| Compound | Space group | System | observed | Method | Result |
|---|---|---|---|---|---|
| intermetallic PtAuAg<sub>2</sub> | R-3m | superlattice period 1 + 1 | - | vdW-DF-C09 | heat of formation 0.0 eV per atom |
| wurtzite CdSe | P63mc | - | band gap = 1.75 eV (hexagonal) | DD-RSH-CAM | theoretical electronic band gap 1.7 eV |